Simulation summary

| compound | case | method | remark | Hf 4f7/2 BE (vs. E_vac of the adsorbate-free surface, one-point calibration to experiment) [eV] |
|---|---|---|---|---|
| bare monoclinic HfO2(001) | surface Hf atom (bonded to 6 O; 0.9 Å below the adsorbate-free surface's top heavy atom) beside reacted HCOOH (split into CHO2 (on Hf) and H (on O)), coverage 0.95 per nm² | r2SCAN ΔSCF on r2SCAN+rVV10 geometries | its lab check passed, but had no case like this; the surface is metastable, as it has a lower form; its calibration, in a metal, may not carry over; other products may be lower; less sure for a transition metal in a compound | 22.14 |